Computed values

B2GP-PLYP-D3(BJ)//ωB97X-D3(BJ) predicts that dissociative electron attachment to gas-phase SFCl yielding SCl⁻ + F (remark: not checked against measurements) has a thermochemical reaction threshold ΔE(0 K) of 1.00 eV.
r2SCAN+rVV10 predicts that tricarbonyl(trimethylenemethane)ruthenium adsorbed on a full inhibitor layer of trimethoxy(propyl)silane (bound by Si(nPr)(OMe)3 → SiC5H13O2* + CH2O* + ½ H2; 2.0 per nm²), less one molecule per cell, on bare W(110) slab (1.48 nm² cell) (remark: the adsorbed molecule has taken so much charge that it has all but reacted; the reference layer relaxed to a lower form) has a minimum O(molecule)–W(surface) distance of 2.11 Å, a minimum C(molecule)–W(surface) distance of 2.10 Å, a height of the precursor Ru atom above the topmost heavy atom of the undisturbed layer of -2.8 Å and a Bader net charge of the adsorbate of -3.01 e.
r2SCAN meta-GGA predicts that h-BN-like Al0.75Sc0.25N with 8.33% Y substitution on the cation sublattice, layers constrained to be planar (clamped to the wurtzite phase's (0001) plane at +1% biaxial strain, one quasi-random Al32Sc12Y4N48 cell) (remark: not checked against measurements) has an energy referenced to the wurtzite film of 223.0 meV per formula unit.
r2SCAN meta-GGA predicts that the Cl-terminated Ge dangling bond (Ge2O≡Ge-Cl) near the Al2O3/Ge(001) interface (0.8 Å into the Ge from interface 1, the upper (001) face of Ge against Al2O3) (remark: one site in one model; the site was built around H, so may be tight; a lower structure may be missing; not checked against measurements) has a ΔE_pass (molecular Cl2 reference, E_F at Ge midgap, negative if exothermic) of -1.85 eV and a HCl passivation energy E_pass with 1/2 H2 evolved (E_F = E_v + E_g/2 of Ge, exothermic if negative) of -0.89 eV.
r2SCAN+rVV10//rev-vdW-DF2 predicts that atomic fluorine adsorbed on Si-terminated Mo3Si(110) (remark: the same calculation in rev-vdW-DF2 missed its lab check) has an energy of adsorption (negative = exothermic) of -4.92 eV and a formation energy with HF(g) and H2(g) as reference states of -1.25 eV.
r2SCAN meta-GGA gives Cl on O's site next to interstitial O in monoclinic ZrO2 [P21/c] (charge +1, on the O site with 3 Zr at 2.05 to 2.16 Å, atom: O with 1 O at 1.49 Å and 2 Zr at 2.14 to 2.26 Å, part of the defect) a net Bader charge on O in the ground state of -0.71 e.
DFT (PBEsol) predicts that rock salt Al0.67Sc0.33N with Y on 16.7% of the cation sites (stress-free, one quasi-random Al24Sc16Y8N48 cell) (remark: the same calculation in r2SCAN+rVV10 missed its lab check) has an energy referenced to the wurtzite polymorph of 32.0 meV per formula unit.
r2SCAN-D4//ωB97X-D3(BJ) gives the gas-phase electron-impact dissociative ionization CH3CF3 + e⁻ → H⁺ + CF3CH2 + 2e⁻ (parent molecule: 1,1,1-trifluoroethane) a thermochemical reaction threshold ΔE(0 K) of 17.88 eV.
HSE06-D3(BJ)//r2SCAN+rVV10 predicts that the reaction Ru(tmm)(CO)3 → Ru(tmm)(CO)2* + CO (Ru(tmm)(CO)3 = tricarbonyl(trimethylenemethane)ruthenium) at a full inhibitor layer of methanesulfonic acid (bound by MeSO3H + NH2* → CH3SO3* + NH3; 3.4 per nm²), less one molecule per cell, on non-crystalline Si3N4 with 4.3 surface NH2 and 4.3 surface NH per square nanometer (1.16 nm² cell) (remark: not checked against measurements; an unconfirmed saddle; its edge-sharing tetrahedra may be unusually reactive; one patch of a glass that a learned potential made; the slab has a lower form) has a transition-state energy relative to the separated reactants of 1.26 eV, a reaction barrier from the adsorbed state of 1.97 eV and an increase in TS energy caused by the inhibitor, relative to the uninhibited surface, each at its best site of 0.42 eV.
scalar-relativistic r2SCAN predicts that the As–Hg pair (neutral atoms, isolated) (lowest electronic state found, the interaction energy over the bare nuclei's repulsion) (remark: not checked against measurements) has a Coulomb screening function at an internuclear distance of 0.8 Å of 0.0120, a Coulomb screening function at an internuclear distance of 0.9 Å of 0.00838, a Coulomb screening function at an internuclear distance of 1 Å of 0.00582, a Coulomb screening function at an internuclear distance of 1.1 Å of 0.00400, a Coulomb screening function at an internuclear distance of 1.2 Å of 0.00276 and a Coulomb screening function at an internuclear distance of 1.3 Å of 0.00191.
ωB97M-V/SMD//B3LYP-D4 gives the second transition state in the aqueous oxidation of the Si-Si bond of SiHF-Si on an edge of a ten-atom cage cut from silicon and capped with H, as on a (100) face (a cluster model of silicon) by peracetic acid (3 further explicit waters, etchant at 1 mol/L, multistep oxidation; at this point: Si-O forms, Si-Si breaks, O-O breaks and 2 H transfers) (remark: a structure keeps a stray imaginary mode) a Wiberg bond order (WBO) of the silicon–silicon bond to the leaving group of 0.72, a central Si atomic charge (IAO) of 0.90 e and an IAO charge q(Si) of the leaving atom of 0.03 e.
ωB97M(2)//PBE0-D3(BJ) gives the gas-phase reaction YHCl2 → YCl2 + H (remark: not checked against measurements) a bond dissociation enthalpy, ΔH_298 of 288.1 kJ/mol.